DFT results

The reaction SiCl3CH3(g) → SiCl2CH3* + Cl* (dissociative adsorption) at two neighbouring top atoms (bare C and bare C) on 4H-SiC(000-1) with all other sites capped by H (0.98 nm² cell) was studied in transition-state theory on HSE06-D3(BJ)//r2SCAN+rVV10 (remark: r2SCAN+rVV10 missed its lab check on barriers; a spin crossing wasn't calculated), where its log10 of the gas-surface reaction rate in s⁻¹ per free site at a reactant gas pressure of 1 Torr and 1100 °C equals -0.6, its log10 of the gas-surface reaction rate in s⁻¹ per free site at a reactant gas pressure of 1 Torr and 1350 °C equals -0.2, its log10 of the gas-surface reaction rate in s⁻¹ per free site at a reactant gas pressure of 1 Torr and 1600 °C equals 0.1, its log10 of the surface reaction rate constant in s⁻¹, starting from the adsorbed state, at 1100 °C equals 8.1, its log10 of the surface reaction rate constant in s⁻¹, starting from the adsorbed state, at 1350 °C equals 8.7 and its log10 of the surface reaction rate constant in s⁻¹, starting from the adsorbed state, at 1600 °C equals 9.1.

the transition state in the aqueous oxidation of the Ge-H bond of GeH3-H by H2O2 (3 further explicit waters, etchant at 1 mol/L, one-step oxidation; at this point: Ge-O forms, H-O forms, Ge-H breaks, O-O breaks and 4 H transfers) was studied in B3LYP-D4/C-PCM, where its Ge–H(leaving group) distance equals 1.682 Å, its magnitude of the unstable-mode frequency equals 842 cm-1, its forming Ge–O bond distance equals 2.917 Å and its angle of the bond being formed to the leaving-group bond equals 9 °.

the gas-phase ion-pair formation e⁻ + SnMe3(OCH2CF3) → SnMe2(OCH2CF3)⁺ + CH3⁻ + e⁻ was studied in r2SCAN-D4//ωB97X-D3(BJ) (remark: not checked against measurements), where its thermochemical onset at 0 K equals 9.37 eV.

Within r2SCAN+rVV10, the reaction Ge2H6(g) → GeH3* + GeH3* (dissociative adsorption) at two bonded surface atoms (bare Ge and bare Ge) on otherwise H-saturated Ge(110) (1.36 nm² cell) is found to have a ZPE(TS) − ZPE(adsorbed state) of -0.06 eV, a ΔZPE of the transition state relative to the separated reactants of -0.06 eV and a change in zero-point energy on adsorption, before reaction of 0.00 eV.